Calculated properties

With HSE06 hybrid DFT, we obtain for substitutional Co on the Nb site in a-Nb2O5 (averaged over sites) (remark: this method missed its lab check; a learned potential made the glass; only 2 of 6 sites gave a value) a vertical defect level above Ev, charge state -2 to -1 of 0.39 eV, a -2 → -1 charge transition level below the conduction band bottom, atoms fixed in the relaxed structure of charge state -2 of 3.93 eV, a vertical defect level above Ev, charge state -4 to -3 of 3.64 eV and a -4 → -3 charge transition level below the conduction band bottom, atoms fixed in the relaxed structure of charge state -4 of 0.74 eV.

With HSE06 hybrid DFT, we obtain for N vacancy in amorphous Si3N4 (mean over sites) (remark: this method missed its lab check in oxides; a learned potential made the glass; only 4 of 12 sites gave a value) a vertical defect level above Ev, charge state +2 to +1 of 1.95 eV and a +2 → +1 charge transition level below the conduction band bottom, atoms fixed in the relaxed structure of charge state +2 of 2.28 eV.